formula	space group	case	theory	remark	result	experimental value
CuGa2PSe2	I-4m2	-	PET-MAD-S 1.6 (machine-learned potential)	-	shear modulus (Hill average) 33.81 GPa; Young's modulus (Hill average) 87.03 GPa; elastic constant C11 120.6 GPa; elastic constant C12 29.70 GPa; elastic constant C13 53.53 GPa; elastic constant C33 99.04 GPa	-
intermetallic NiAu5	C2/m, no. 12	-	EAM (force field)	doubtful: it relaxed to a cell whose proportions differ from the given one's by over 8%	shear modulus (Hill average) 31.94 GPa; Young's modulus (Hill average) 90.00 GPa; Poisson's ratio (Hill average) 0.409; longitudinal speed of sound in a polycrystal 3.400 km/s; transverse speed of sound in a polycrystal 1.333 km/s; elastic Debye temperature 178.3 K	-
intermetallic Fe6PtPd	Cm, no. 8	-	EAM (force field)	-	shear modulus (Hill average) 42.77 GPa; Young's modulus (Hill average) 117.0 GPa; highest zone-centre vibration of the computed cell 257.2 cm⁻¹; energy relative to the P4/mmm order -1.855 meV/atom; Poisson's ratio (Hill average) 0.368; longitudinal speed of sound in a polycrystal 4.365 km/s	-
VN	I41md	-	GAM	-	shear modulus (Hill average) 261.4 GPa; Young's modulus (Hill average) 612.4 GPa; elastic constant C11 729.2 GPa; elastic constant C12 118.7 GPa; elastic constant C13 123.1 GPa; elastic constant C33 614.4 GPa	VN (Fm-3m): shear modulus = 159 GPa (isotropic average); VN (NaCl type, Fm-3m): Young's modulus = 357 GPa
SrB2O3F2	P31m, no. 157	-	DFT (PBEsol)	-	shear modulus (Hill average) 65.28 GPa; Young's modulus (Hill average) 157.1 GPa; elastic constant C11 253.2 GPa; elastic constant C12 66.89 GPa; elastic constant C13 26.36 GPa	-
GaAl4N2As3	I-4m2, no. 119	cell parameters taken from InAl4N2As3	DFT (r2SCAN)	-	shear modulus (Hill average) 57.84 GPa; Young's modulus (Hill average) 142.0 GPa; elastic constant C11 170.5 GPa; elastic constant C12 43.01 GPa; elastic constant C13 60.25 GPa; elastic constant C33 119.5 GPa	-
Ag3Ga2InSeS5	P1, no. 1	-	PET-OMat-S (machine-learned potential)	-	shear modulus (Hill average) 18.33 GPa; Young's modulus (Hill average) 49.50 GPa; Poisson's ratio (Hill average) 0.350; longitudinal speed of sound in a polycrystal 4.083 km/s; transverse speed of sound in a polycrystal 1.960 km/s; elastic Debye temperature 228.4 K	-
intermetallic Ta2MoCo8Ni	P3m1, no. 156	-	PET-OMat-S (machine-learned potential)	-	shear modulus (Hill average) 85.62 GPa; Young's modulus (Hill average) 224.6 GPa; elastic constant C11 342.1 GPa; elastic constant C12 131.0 GPa; elastic constant C13 127.8 GPa; elastic constant C33 329.4 GPa	-
copper zinc oxide (Cu6ZnO8)	Fm-3m, no. 225	-	SevenNet-l3i5 (machine-learned potential)	-	shear modulus (Hill average) 29.50 GPa; Young's modulus (Hill average) 82.73 GPa; elastic constant C11 191.4 GPa; elastic constant C12 116.2 GPa; elastic constant C44 25.07 GPa; Poisson's ratio (Hill average) 0.402	-
lead tin mercury selenide (PbSn4HgSe6)	P2/m, no. 10	-	PET-OMat-S (machine-learned potential)	-	shear modulus (Hill average) 12.17 GPa; Young's modulus (Hill average) 33.57 GPa; Poisson's ratio (Hill average) 0.379; longitudinal speed of sound in a polycrystal 3.036 km/s; transverse speed of sound in a polycrystal 1.339 km/s; elastic Debye temperature 148.8 K	-
Ba2SbVN4	P4mm, no. 99	-	PET-MAD-S 1.6 (machine-learned potential)	-	shear modulus (Hill average) 48.08 GPa; Young's modulus (Hill average) 125.0 GPa; elastic constant C11 166.9 GPa; elastic constant C12 96.48 GPa; elastic constant C13 64.06 GPa; elastic constant C33 157.7 GPa	-
Sc2Cd	I4/mmm	-	MACE-MPA-0 (machine-learned potential)	-	shear modulus (Hill average) 28.34 GPa; Young's modulus (Hill average) 71.54 GPa; elastic constant C11 77.63 GPa; elastic constant C12 18.98 GPa; elastic constant C13 49.31 GPa; elastic constant C33 77.01 GPa	-
intermetallic Er2Pt2In	P4/mbm, no. 127	-	SevenNet-0 (machine-learned potential)	-	shear modulus (Hill average) 27.00 GPa; Young's modulus (Hill average) 74.43 GPa; elastic constant C11 133.4 GPa; elastic constant C12 91.81 GPa; elastic constant C13 88.27 GPa; elastic constant C33 117.9 GPa	-
intermetallic Ru4Ni5	I4/mmm, no. 139	-	MACE-MPA-0 (machine-learned potential)	-	shear modulus (Hill average) 111.7 GPa; Young's modulus (Hill average) 287.9 GPa; elastic constant C11 388.2 GPa; elastic constant C12 123.6 GPa; elastic constant C13 166.9 GPa; elastic constant C33 349.6 GPa	-
Hf2NbGa	Cmcm	-	PET-OMat-S (machine-learned potential)	-	shear modulus (Hill average) 44.23 GPa; Young's modulus (Hill average) 118.3 GPa; Poisson's ratio (Hill average) 0.337; longitudinal speed of sound in a polycrystal 4.007 km/s; transverse speed of sound in a polycrystal 1.986 km/s; elastic Debye temperature 247.7 K	-
intermetallic LaY2Fe9	R-3m, no. 166	-	SevenNet-l3i5 (machine-learned potential)	-	shear modulus (Hill average) 28.80 GPa; Young's modulus (Hill average) 78.75 GPa; elastic constant C11 140.1 GPa; elastic constant C12 81.16 GPa; elastic constant C13 74.17 GPa; elastic constant C33 150.0 GPa	-
intermetallic La4Au3Li	Pmm2, no. 25	-	SevenNet-0 (machine-learned potential)	-	shear modulus (Hill average) 7.15 GPa; Young's modulus (Hill average) 20.52 GPa; Poisson's ratio (Hill average) 0.434; longitudinal speed of sound in a polycrystal 2.695 km/s; transverse speed of sound in a polycrystal 0.921 km/s; elastic Debye temperature 102.2 K	-
InSe	P63mc	-	PET-OMat-S+D3(BJ) (machine-learned potential)	-	shear modulus (Hill average) 14.13 GPa; Young's modulus (Hill average) 36.26 GPa; elastic constant C11 61.59 GPa; elastic constant C12 23.25 GPa; elastic constant C13 13.49 GPa; elastic constant C33 37.72 GPa	-
indium aluminum oxide (InAlO3)	R3c, no. 161	-	MACE-MPA-0 (machine-learned potential)	-	shear modulus (Hill average) 91.25 GPa; Young's modulus (Hill average) 231.6 GPa; elastic constant C11 344.3 GPa; elastic constant C12 148.3 GPa; elastic constant C13 84.70 GPa; elastic constant C33 231.4 GPa	-
Hf3RuC2N2	R-3m, no. 166	-	PET-OMat-S (machine-learned potential)	-	shear modulus (Hill average) 152.7 GPa; Young's modulus (Hill average) 379.9 GPa; elastic constant C11 446.9 GPa; elastic constant C12 153.9 GPa; elastic constant C13 147.7 GPa; elastic constant C33 434.2 GPa	-
manganese chromium silicide (Mn4CrSi3)	I4/mcm, no. 140	-	SevenNet-0 (machine-learned potential)	-	shear modulus (Hill average) 44.11 GPa; Young's modulus (Hill average) 121.0 GPa; elastic constant C11 228.7 GPa; elastic constant C12 130.2 GPa; elastic constant C13 111.9 GPa; elastic constant C33 249.0 GPa	-
barium calcium phosphide (BaCaP)	P4/nmm, no. 129	-	PET-MAD-S 1.6 (machine-learned potential)	-	shear modulus (Hill average) 22.77 GPa; Young's modulus (Hill average) 57.23 GPa; elastic constant C11 70.23 GPa; elastic constant C12 20.07 GPa; elastic constant C13 26.20 GPa; elastic constant C33 66.92 GPa	-
K2N2Cl	C2/m, no. 12	-	PET-OMAD-S (machine-learned potential)	-	shear modulus (Hill average) 11.08 GPa; Young's modulus (Hill average) 27.50 GPa; Poisson's ratio (Hill average) 0.240; longitudinal speed of sound in a polycrystal 4.008 km/s; transverse speed of sound in a polycrystal 2.343 km/s; elastic Debye temperature 270.8 K	-
CrBr2	Cmc21	-	HSE06+D3	not the ground state	shear modulus (Hill average) 7.88 GPa; Young's modulus (Hill average) 19.97 GPa; largest spin moment on one atom 3.756 μB; Poisson's ratio (Hill average) 0.267	-
ordered Rb1.5K0.5ZnPb	Pm, no. 6	cell parameters taken from Rb3KCd2Pb2	DFT (PBEsol)	-	shear modulus (Hill average) 4.99 GPa; Young's modulus (Hill average) 12.72 GPa; Poisson's ratio (Hill average) 0.276; longitudinal speed of sound in a polycrystal 1.933 km/s; transverse speed of sound in a polycrystal 1.075 km/s; elastic Debye temperature 103.8 K	-
ZnZrPd2	P63/mmc	on the lattice of MgZrPd2	PET-OMAD-S (machine-learned potential)	-	shear modulus (Hill average) 34.31 GPa; Young's modulus (Hill average) 93.63 GPa; elastic constant C11 164.8 GPa; elastic constant C12 87.86 GPa; elastic constant C13 79.54 GPa; elastic constant C33 218.0 GPa	-
CuAlSTe	Ama2	-	MACE-MPA-0 (machine-learned potential)	-	shear modulus (Hill average) 19.63 GPa; Young's modulus (Hill average) 52.41 GPa; highest zone-centre vibration of the computed cell 374.4 cm⁻¹; energy relative to the I212121 order 27.91 meV/atom; Poisson's ratio (Hill average) 0.335; longitudinal speed of sound in a polycrystal 4.203 km/s	-
rock-salt ZnO	Fm-3m	-	DFT (PBEsol)	-	shear modulus (Hill average) 69.88 GPa; Young's modulus (Hill average) 186.7 GPa; elastic constant C11 259.6 GPa; elastic constant C12 154.3 GPa; elastic constant C44 84.49 GPa	ZnO (P63mc): Young's modulus = 123 GPa; ZnO (zincite, P63mc): shear modulus = 46.3 GPa (single crystal, 298 K, constant electric field)
scandium yttrium aluminum oxide (ScYAl2O6)	P-3m1, no. 164	-	MACE-MPA-0 (machine-learned potential)	-	shear modulus (Hill average) 85.92 GPa; Young's modulus (Hill average) 221.2 GPa; elastic constant C11 252.6 GPa; elastic constant C12 121.0 GPa; elastic constant C13 138.4 GPa; elastic constant C33 263.7 GPa	-
B2PSb	P3m1, no. 156	-	PET-MAD-S 1.6 (machine-learned potential)	-	shear modulus (Hill average) 105.9 GPa; Young's modulus (Hill average) 252.1 GPa; elastic constant C11 284.7 GPa; elastic constant C12 72.70 GPa; elastic constant C13 37.56 GPa; elastic constant C33 359.5 GPa	-
intermetallic NiZn2Al	P63/mmc, no. 194	-	PET-OMat-S (machine-learned potential)	-	shear modulus (Hill average) 56.60 GPa; Young's modulus (Hill average) 144.4 GPa; elastic constant C11 204.7 GPa; elastic constant C12 84.27 GPa; elastic constant C13 50.17 GPa; elastic constant C33 192.5 GPa	-
In2GaPSb2	I-4m2, no. 119	-	DFT (LDA)	-	shear modulus (Hill average) 29.05 GPa; Young's modulus (Hill average) 74.32 GPa; elastic constant C11 100.1 GPa; elastic constant C12 25.34 GPa; elastic constant C13 42.66 GPa; elastic constant C33 83.57 GPa	-